First-principles data

When ZnO (P63mc) is measured, the electron mobility is 190 cm²/(V s) (9e+16 carriers per cm³, 298 K, Hall mobility, n-type, before plasma treatment, van der Pauw). According to PBEsol on HSE06 bands+SOC, zinc oxide [R3m] (uniaxial strain ε = +1.5% along [0001]) has a 300 K electron mobility averaged over x, y and z of 368.2 cm² V⁻¹ s⁻¹ and an electron mobility μ_e in the loading direction at T = 300 K of 376.9 cm² V⁻¹ s⁻¹.
According to hybrid DFT (HSE06), Ba4Pd4TeSe3 [Imm2] has a theoretical E_g of 0.43 eV.
According to AM05, the W-Al compound WAl5 [R32] has an atomic volume of 15.1 Å3/atom.
At the hybrid DFT (HSE06) level, the Zr-Au compound ZrAu4 [I4/m] (lattice fixed to that of TiAu4) shows a theoretical E_g of 0.00 eV.
Experiment gives Cu (Fm-3m) a shear modulus of 44 GPa (approximate), a Young's modulus of 124 GPa (wire), a Poisson's ratio of 0.343 (rolled) and a longitudinal speed of sound of 5 km/s (298 K). According to DFT (r2SCAN), 4H-copper has a density of states within about 0.2 eV of the Fermi energy of 0.293 states/eV per atom, a G_Hill of 54.09 GPa, a Young's modulus E in the Hill approximation of 146.0 GPa, an energy relative to fcc of 3.84 meV/atom, a Poisson's ratio ν_H in the Hill approximation of 0.349 and a polycrystalline longitudinal elastic wave velocity v_l of 5.040 km/s.
According to HSE12s, the Co-Al compound CoAl2 [Cmcm] has a density of states within about 0.2 eV of the Fermi energy of 0.196 states/eV per atom, a G_Hill of 93.61 GPa, a Young's modulus E in the Hill approximation of 233.8 GPa, a Poisson's ratio ν_H in the Hill approximation of 0.249, a polycrystalline longitudinal elastic wave velocity v_l of 7.473 km/s and a polycrystalline shear wave velocity of 4.320 km/s.
According to DFT-PBEsol, TiIrCoAl [F-43m] (on the lattice of HfIrCoAl) (remark: without LO-TO splitting) has a highest-frequency Γ mode without LO–TO splitting of 275 1/cm.
According to DFT (r2SCAN), strontium aluminum arsenide (Sr3Al2As4) [C2/c] (under biaxial strain of +1.5% in the (100) plane, other dimensions fixed) has a theoretical E_g of 1.60 eV.